O monovacancy near the interface of Al2O3-capped, In-terminated InAs(001), 3.2 Å into the amorphous Al2O3 from interface 2, the lower cation-terminated (001) face of InAs against Al2O3, at a site bonded to 3 Al
functional: r2SCAN meta-GGA
remark: one site in one model; one charge is only metastable; a nearby site is lower; a lower state of another sort isn't counted; the same calculation in HSE06 missed its lab check
defect transition level (+1/0) above EV of InAs: 0.57 eV

In vacancy close to the interface between HfO2 and the In-terminated InAs(001) surface, 1.0 Å into the InAs from interface 2, the lower cation-terminated (001) face of InAs against HfO2, at a site bonded to 2 As + 2 O
functional: r2SCAN meta-GGA
remark: one site in one model; one charge is only metastable; includes a wider rearrangement of the stack; the same calculation in HSE06 missed its lab check
defect transition level (-2/-3) above EV of InAs: 0.34 eV